Calculated properties

| formula | symmetry | functional | result |
|---|---|---|---|
| Ac(CN2)I | P2_1/m | r2SCAN meta-GGA | splitting of the top two valence bands 0.21 eV |
| Ba-Au-Zn compound BaAuZn2 | R3m | r2SCAN meta-GGA | zz component of the Ba electric-field-gradient tensor in its principal axis system -14.4 ×10²¹ V/m²; Ba quadrupolar asymmetry parameter ηQ 0.00; size of the Ba NMR quadrupolar coupling CQ 82.1 MHz; highest pure quadrupole resonance frequency of barium 41.0 MHz |